crystal & symmetry & case & method & result \\
\hline
Y4ScN4 & I4/m & - & r2SCAN meta-GGA & ΔH$_{f}$ -1.73 eV per atom \\
ordered Sc$_{0.125}$Al$_{0.875}$N & Cm, No. 8 & - & HSE06 hybrid DFT & D$_{calc}$ 3.31 g/cc; ΔE vs. competing phases 84 meV atom⁻¹ \\
FeV & Pm$\bar{3}$m, No. 221 & - & r2SCAN meta-GGA & calculated energy gap 0.00 eV \\
Ni12Pd12Si24C & Pm & no spin & r2SCAN meta-GGA & D$_{calc}$ 6.80 g/cc; E$_{coh}$ 5.00 eV per atom; density of states at the Fermi level 0.278 per eV per atom \\
double perovskite NbScSr$_{2}$O$_{6}$ & P2$_{1}$/c, No. 14 & (1 1 $\bar{3}$) surface plane & r2SCAN meta-GGA & γ$_{surf}$ 1.35 J/m2 \\
Th$_{31}$Ba & Pm$\bar{3}$m, No. 221 & - & DFT (PBEsol) & V/N 30.5 Å^3/atom \\
MoMn$_{7}$Li$_{16}$Te$_{8}$O$_{48}$ & R3, No. 146 & - & r2SCAN+U & net magnetization 0.29 μ_B/atom \\
AuIn$_{31}$Se$_{32}$Te$_{16}$ & P1 & spin-unpolarized & r2SCAN+rVV10 & ΔH$_{f}$ -0.54 eV per atom \\
bismuth aluminum tantalum oxide Bi$_3$AlTa$_{12}$O$_{36}$ & Cm, monoclinic & (0 0 1) face & r2SCAN meta-GGA & γ$_{surf}$ 0.98 J/m2 \\
Zr$_{3}$UN$_{4}$ & P2/c, No. 13 & temperature: 1600 & PET-OMat & maximum minus minimum axial CTE (300–1600 K, uMLIP MD) 0.5 ×10⁻⁶ K⁻¹ \\
CuHf$_{2}$Si$_{4}$ & Cmcm, No. 63 & (1 3 1) surface plane & r2SCAN meta-GGA & γ$_{surf}$ 1.90 J/m2 \\
ordered InSe$_{0.5}$S$_{0.5}$ & R3m, No. 160 & - & r2SCAN meta-GGA & smallest principal value of the conduction-band effective mass tensor 0.11 m₀; heaviest principal electron mass 0.18 m₀; electron density-of-states effective mass 0.15 m₀; CB to CB+1 separation ΔE at the CBM k-point 1.94 eV; minimum energy separation to the next conduction band for states near the CBM 1.84 eV; magnitude of the exchange splitting of the conduction band edge 0.00 eV \\